Computed values

TASK on r2SCAN geometries predicts that Ge-substituted α-Ga2O3 (R-3c, 1.56% Ge on the Ga site, 6.5×10²⁰ cm⁻³) (periodically repeated neutral dopants, lattice constants fixed at the undoped r2SCAN values, no SOC) (remark: the same calculation in HSE06 missed its lab check) has a rigid-band optical mass m*_opt along c of the undoped crystal at matched electron density of 0.401 m_0 and a Drude effective mass transverse to the c axis of the dopant-free host with the same number of electrons in rigid bands of 0.382 m_0.

TASK on r2SCAN+rVV10 geometries gives P-3m1 HfS2 doped with 1.7×10^21 cm^-3 Br on S sites (5.56% substitution) (layered bulk crystal, periodic neutral dopants, pristine r2SCAN+rVV10 cell, no SOC) (remark: the same calculation in HSE06 missed its lab check) a rigid-band optical mass m*_opt along c of the undoped crystal at matched electron density of 7.54 m_0 and a Drude effective mass transverse to the c axis of the dopant-free host with the same number of electrons in rigid bands of 0.505 m_0.

r²SCAN gives wurtzite CdSe (P63mc) with Ga on 2.78% of the Cd sites (4.9×10²⁰ cm⁻³) (periodic array of neutral dopants, at the undoped r2SCAN+rVV10 lattice, no spin-orbit coupling) (remark: the same calculation in HSE06 missed its lab check) a rigid-band optical mass m*_opt along c of the undoped crystal at matched electron density of 0.311 m_0 and a Drude effective mass transverse to the c axis of the dopant-free host with the same number of electrons in rigid bands of 0.345 m_0.

HSE06 on r2SCAN geometries predicts that heavily selenium-doped InN (P63mc, 6.25% of the nitrogen replaced, 2.0×10²¹ dopant atoms/cm³) (periodically repeated neutral dopants, lattice constants fixed at the undoped r2SCAN values, no SOC) (remark: this method missed its lab check) has a rigid-band optical mass m*_opt along c of the undoped crystal at matched electron density of 0.496 m_0 and a Drude effective mass transverse to the c axis of the dopant-free host with the same number of electrons in rigid bands of 0.536 m_0.

r²SCAN predicts that heavily chlorine-doped GaN (P63mc, 2.78% of the nitrogen replaced, 1.2×10²¹ dopant atoms/cm³) (periodically repeated neutral dopants, lattice constants fixed at the undoped r2SCAN values, no SOC) (remark: the same calculation in HSE06 missed its lab check) has a rigid-band optical mass m*_opt along c of the undoped crystal at matched electron density of 0.562 m_0 and a Drude effective mass transverse to the c axis of the dopant-free host with the same number of electrons in rigid bands of 0.630 m_0.